Crystal, Space group, System, Functional, Result
B2 Ni5 Y1, No. 71, -, LDA, density of states within about 0.4 eV of the Fermi level 0.537 states/eV per atom
Fe1 Rh4 Si2, No. 166, "(10-11) surface plane, film 3.5 angstroms in thickness", vdW-DF-C09, work function 4.39 eV
LiBrF4, I-4, -, HSE06, calculated widest gap near the Fermi level 5.190 eV; calculated gap between filled and empty levels 5.190 eV
ordered Mg0.2Cd0.2Zn0.6Te, No. 44, "(1 0 0) surface plane, film 8.8 angstroms in thickness", PBEsol, ionization energy 5.28 eV